Simulation summary

simple cubic elemental antimony by SevenNet-0 (machine-learned potential) -> polycrystalline shear modulus in the Voigt-Reuss-Hill approximation 23.89 GPa, modulus of elasticity (Hill average) 60.99 GPa, single-crystal elastic constant C11 122.3 GPa, single-crystal elastic constant C12 7.14 GPa, single-crystal elastic constant C44 11.99 GPa, VRH Poisson's ratio 0.277 [expt.: Sb (R-3m): Young's modulus = 77.47 GPa, Poisson's ratio = 0.251; Sb (trigonal, R-3m): shear modulus = 20 GPa]
rock salt strontium sulphide in #225 by DFT-LDA -> polycrystalline shear modulus in the Voigt-Reuss-Hill approximation 36.71 GPa, modulus of elasticity (Hill average) 91.03 GPa, single-crystal elastic constant C11 136.4 GPa, single-crystal elastic constant C12 19.28 GPa, single-crystal elastic constant C44 26.60 GPa